Calculated properties

## La6InAgZn4 (space group I4/mmm), +2.4% uniaxial strain along [001], other dimensions held
r2SCAN meta-GGA results
mean distance to the closest neighbouring atom: 3.291 angstrom
minimum first-shell distance around Ag: 3.412 angstrom
longest Ag–neighbour distance in the first coordination sphere: 3.987 angstrom